Computed values

crystal & system & functional & remark & ε(+2/0) − E_VBM (monoclinic ZrO2) [eV] \\
\hline
O vacancy near the interface of the (001) face of monoclinic ZrO2 on amorphous SiO2 & 4.9 Å deep in the a-SiO2 layer measured from interface 1, bonded to 2 Si & HISS & one site in one model; the same calculation in HSE06 missed its lab check & 2.24 \\